First-principles data

- cubic Ba2AlNbO6 (Fm-3m): DFT-r2SCAN (remark: doubtful) electron effective mass 1.08 mₑ
- tetragonal Cu2CdSiSe4 (I-42m): r2SCAN+D3(BJ)-ATM electron effective mass 0.11 mₑ